Simulation summary

With DFT (LDA), we obtain for V3Co3SnGeSi2 [Pm] (on the lattice of Mo3Co3SnGeSi2) a theoretical bandgap energy of 0.00 eV.
Calculations on Pd<sub>6</sub>Ge<sub>2</sub>Si [P-62m] (biaxially strained by +3.6% in the (0001) plane) with PET-MAD-S 1.6 (machine-learned potential) yield an E(ε) − E(0) of 7.791 meV/atom and a mean in-plane stress (negative in compression) of 2.165 GPa.
Calculations on Au<sub>2</sub>ZnSiS<sub>4</sub> [I-42m] (2 GPa) with DFT (PBEsol) yield a directionally averaged hole effective mass (harmonic mean) of 0.199 m_e.
With DFT (PBEsol), we obtain for NaTlO [P63mc] a directionally averaged hole effective mass (harmonic mean) of 1.532 m_e.
Calculations on Al4GaB7N12 [P3m1] with HSE03 yield a theoretical bandgap energy of 3.83 eV.
Calculations on ZrHf<sub>3</sub>Si<sub>4</sub> [Pmm2] (6 GPa) with DFT (PBE) yield a DOS within ~0.2 eV of E<sub>F</sub> of 0.428 states/eV per atom.
Calculations on Cr<sub>2</sub>SeTe [P4mm] (+0.8% [100] uniaxial strain) with DFT (LDA) yield a DOS within ~0.2 eV of E<sub>F</sub> of 0.925 states/eV per atom, a Fermi velocity averaged over the Fermi surface of 2.063 10⁵ m/s, a near-E<sub>F</sub> spin polarization of 41.06 %, a maximum local spin moment of 0.333 μ_B, an E(ε) − E(0) of 0.006 meV/atom and a uniaxial stress (+ tensile, − compressive) of -0.100 GPa.
With PET-MAD-S 1.6 (machine-learned potential), we obtain for GaSc<sub>5</sub>N<sub>6</sub> [P-6m2] a volume of 13.0 Å³ per atom.
Calculations on Zr<sub>3</sub>Ge<sub>3</sub>N<sub>8</sub> [C2] (biaxially strained by -0.5% in the (100) plane) with DFT (LDA) yield a theoretical E<sub>g</sub> (direct) of 1.508 eV.
Calculations on Pt<sub>4</sub>SiGe<sub>3</sub> [Pm] with PET-OMat-S (machine-learned potential) yield a volume of 16.4 Å³ per atom.
Calculations on NaCl-type lithium bromide with DFT (r2SCAN) yield an average ε<sub>∞</sub> of 3.215, a polarization-averaged long-wavelength refractive index of 1.793 and a refractive index difference n<sub>e</sub> − n<sub>o</sub> of 0.000. In experiments on LiBr (Fm-3m), the electronic permittivity is 3.2 (table mostly at 300 K) and the refractive index is 1.784 (cubic, at 589 nm).
Calculations on MgZn<sub>3</sub>Se<sub>4</sub> [R3m] with SevenNet-0 (machine-learned potential) yield a G<sub>VRH</sub> of 20.93 GPa, a Young's modulus (Voigt–Reuss–Hill average) of 55.61 GPa, an elastic modulus C<sub>11</sub> of 86.95 GPa, an elastic modulus C<sub>12</sub> of 39.42 GPa, an elastic modulus C<sub>13</sub> of 33.81 GPa and an elastic modulus C<sub>33</sub> of 99.01 GPa.